## clean TiN(100), ordered monolayer of the alcohol C4H10O (R-OH → RO* + ½ H2, R = butyl), 4.48 molecules per square nanometre, with 2 in the computational cell
rev-vdW-DF2 results
remark: this kind of calculation missed its lab check; such tilts were far too large
mean tilt of the tails from the surface normal: 48.5 degrees

## amorphous SiO$_{2}$ with an OH coverage of 4.1 nm⁻², etch step (*O)SiF3 + HF(g) + NH3(g) → *OH + NH3(g) + SiF4(g) (HF breaking the last Si-O back bond, with NH3 as the proton's relay; once the site has reacted with 2 HF), one Si at the site coordinated before the step to F at 1.57, 1.57 and 1.57 Å and O at 1.59 Å, 1.45 nm² simulation cell
RPBE//r2SCAN+rVV10 results
remark: not checked against measurements; one patch of a glass that a learned potential made; one site of one small amorphous model; the surface is metastable, as it has a lower form
desorption energy of both gaseous products: -0.06 eV

## carbon interstitial (C_i) in the vicinity of the Al$_{2}$O$_{3}$–4H-SiC(0001) interface, 2.8 Å into the amorphous Al2O3 from interface 1, the Si face, (0001), of 4H-SiC against Al2O3, bonded to 1 Al + 2 O at charge +2, bonded to 2 Al + 1 H + 1 O at charge -2
r2SCAN meta-GGA results
remark: one site in one model; shallow levels aren't counted; its rebonding leaves an atom further out short of a bond; the defect moves or rebonds away from this site; its depth differs with its charge
stable charge with the Fermi level at the VBM of 4H-SiC: 2 e
stable charge with the Fermi level at the CBM of 4H-SiC: -2 e

## alpha-alumina (space group R$\bar{3}$c), (Ca$_{Al}$–Hf$_{Al}$) defect complex, charge -1, spin 1/2, about C3 symmetry, nucleus: Al with 6 O at 1.81 to 2.01 Å, 2.9 Å from the atom with the most spin, mean of 3 alike
HSE06 hybrid DFT results
quadrupole coupling eQVzz/h of ²⁷Al: 4.64 MHz
field-gradient asymmetry η: 0.73
net spin on the atom (in its Voronoi cell): 0.003 electrons
net s spin on the atom (in its PAW sphere): 0.001 electrons
net d spin on the atom (in its PAW sphere): 0.001 electrons

## Si(100)-(2×1):H,OH with one of each on every dimer and all OH along the same edge of the row, C atom (in a molecule with no bond to the surface; bonded to H and 2 N; C-N 1.32 to 1.34 Å) of intact adsorbed 1,2,4-triazole, adsorbate coverage of 0.85 per nm²
PBEsol ΔSCF on r2SCAN+rVV10 geometries results
remark: not checked against measurements; the surface is metastable, as it has a lower form
core-level C 1s binding-energy shift (relative to C bonded to H and 2 N in gaseous triazole, 1.32 and 1.34 Å from its heavy neighbours): -1.36 eV

## GaN (space group P63mc), Cr on Ga's site at the threading edge (a-type) dislocation, Burgers vector 1/3⟨11-20⟩, line along [0001], glide plane (1-100), core structure: 8 ring, one defect per 10.4 Å of line
r2SCAN meta-GGA results
remark: not checked against measurements
transition level above the bulk valence band (+1/0, at the core): 1.24 eV
transition level above the bulk valence band (0/-1, at the core): 1.97 eV
transition level above the bulk valence band (+1/0, in the bulk): 1.82 eV

## V_In close to the interface of Al$_{2}$O$_{3}$ and In-terminated InP(001), 0.2 Å into the InP from interface 1, the upper cation-terminated (001) face of InP against Al2O3, at a site bonded to 3 O + 2 P, Fermi level at the VBM of InP, against tetragonal In
HSE06 hybrid DFT results
remark: one site in one model; the defect moves or rebonds away from this site; includes a wider rearrangement of the stack; a hybrid's energy for a metal is a doubtful reference; not checked against measurements
formation energy (charge +2): 1.45 eV
formation energy (charge +1): 1.47 eV

## V_Si + 3H complex near the amorphous SiO$_{2}$/amorphous InGaZnO$_{4}$ interface, distance from interface 1 into the amorphous SiO$_{2}$: 1.8 Å
r2SCAN meta-GGA results
remark: one site in one model; one charge is only metastable; includes a wider rearrangement of the stack; the same calculation in HSE06 missed its lab check
transition level above valence band of amorphous InGaZnO4 (+2/+1): -0.22 eV